cubic Si (110)/cubic La2Hf2O7 (110) heterointerface / r2SCAN+rVV10 with HSE06 band edges / valence offset (film less substrate) 3.26 eV / conduction offset (film less substrate) -1.53 eV; vs experiment: the interface of Si with La2Hf2O7: valence band offset = 2.4 eV (Si's edge is the higher, film, internal photoemission), conduction band offset = 2.1 eV (La2Hf2O7's edge is the higher, film, internal photoemission)
rhombohedral RbTbSe2 (10-11)/hexagonal ZnO (10-10) heterointerface / r2SCAN+rVV10 with HSE06 band edges (remark: 4f levels left out) / valence offset (film less substrate) 1.00 eV / conduction offset (film less substrate) 1.02 eV
cubic SrZrO3 (100)/cubic RbF (100) heterointerface / r2SCAN+rVV10 with HSE06 band edges / valence offset (film less substrate) 3.34 eV / conduction offset (film less substrate) 0.450 eV
orthorhombic YAlO3 (100)/cubic BaSnO3 (110) heterointerface / r2SCAN+rVV10 with HSE06 band edges / valence offset (film less substrate) 0.193 eV / conduction offset (film less substrate) 4.96 eV
cubic BaO (100)/cubic Ge (110) heterointerface, coincidence cell 2 / r2SCAN+rVV10 with HSE06 band edges / valence offset (film less substrate) -2.07 eV / conduction offset (film less substrate) 0.489 eV
cubic AlSb (100)/cubic LiBr (100) heterointerface / r2SCAN+rVV10 with HSE06 band edges / valence offset (film less substrate) 3.59 eV / conduction offset (film less substrate) -0.987 eV
rhombohedral Fe2O3 (0001)/rhombohedral Bi2Te3 (0001) heterointerface / r2SCAN+rVV10 with HSE06 band edges / valence offset (film less substrate) -0.690 eV / conduction offset (film less substrate) 2.49 eV
Fm-3m K2Te(110) on F-43m BeS(110) / r2SCAN+rVV10 with HSE06 band edges / valence offset (film less substrate) 1.06 eV / conduction offset (film less substrate) -0.240 eV
cubic PbS (110)/cubic Cu3VS4 (110) heterointerface / r2SCAN+rVV10 with HSE06 band edges / valence offset (film less substrate) 0.350 eV / conduction offset (film less substrate) -1.21 eV
cubic LaP (100)/rhombohedral Sb2Te3 (0001) heterointerface / r2SCAN+rVV10 with HSE06 band edges / valence offset (film less substrate) 0.122 eV / conduction offset (film less substrate) -0.0150 eV
R-3c RhF3(10-14) on F-43m GaAs(110) / r2SCAN+rVV10 with HSE06 band edges / valence offset (film less substrate) -1.21 eV / conduction offset (film less substrate) 0.688 eV
cubic GaP (110)/α-SrTa2O6 (100) heterointerface / r2SCAN+rVV10 with HSE06 band edges / valence offset (film less substrate) 4.19 eV / conduction offset (film less substrate) 1.60 eV
monoclinic LaTaO4 (001)/sulvanite-type Cu3VSe4 (110) heterointerface, coincidence cell 2 / r2SCAN+rVV10 with HSE06 band edges / valence offset (film less substrate) -2.74 eV / conduction offset (film less substrate) 0.563 eV
NaCl-type LuN (100)/cubic Si (111) heterointerface, coincidence cell 2 / r2SCAN+rVV10 with HSE06 band edges / valence offset (film less substrate) -0.346 eV / conduction offset (film less substrate) -0.397 eV
tetragonal AgGaS2 (110)/SiO2 (101) (P41212) heterointerface / r2SCAN+rVV10 with HSE06 band edges / valence offset (film less substrate) 3.06 eV / conduction offset (film less substrate) -2.23 eV
hexagonal CdS (10-10)/trigonal SrZn2P2 (0001) heterointerface / r2SCAN+rVV10 with HSE06 band edges / valence offset (film less substrate) -1.09 eV / conduction offset (film less substrate) -0.342 eV
Fm-3m LiBr(110) on F-43m ThNiSn(110) / r2SCAN+rVV10 with HSE06 band edges / valence offset (film less substrate) -4.06 eV / conduction offset (film less substrate) 1.84 eV
wurtz-stannite Cu2CdSiS4 (010)/B1 NaI (100) heterointerface / r2SCAN+rVV10 with HSE06 band edges / valence offset (film less substrate) 0.549 eV / conduction offset (film less substrate) -1.56 eV
orthorhombic GeS (100)/monoclinic Nb2O5 (100) heterointerface / r2SCAN+rVV10 with HSE06 band edges / valence offset (film less substrate) 3.77 eV / conduction offset (film less substrate) 1.35 eV
P63/mmc CuAlO2(10-10) on Fm-3m Xe(111) / r2SCAN+rVV10 with HSE06 band edges / valence offset (film less substrate) 2.09 eV / conduction offset (film less substrate) -1.38 eV
tetragonal Bi2O2Se (112)/tetragonal AlGaAs2 (100) [zincblende (110)] heterointerface, coincidence cell 2 / r2SCAN+rVV10 with HSE06 band edges / valence offset (film less substrate) -1.00 eV / conduction offset (film less substrate) -1.80 eV
Fm-3m Rb2O(111) on Pnma Sb2Se3(101), fit 3 / r2SCAN+rVV10 with HSE06 band edges / valence offset (film less substrate) 0.580 eV / conduction offset (film less substrate) 1.99 eV
spinel MgSc2S4 (100)/tetragonal BiOCl (001) heterointerface / r2SCAN+rVV10 with HSE06 band edges / valence offset (film less substrate) 2.30 eV / conduction offset (film less substrate) 1.54 eV
trigonal BaSb2O6 (11-20)/orthorhombic LaGaO3 (110) heterointerface / r2SCAN+rVV10 with HSE06 band edges / valence offset (film less substrate) -0.888 eV / conduction offset (film less substrate) -1.53 eV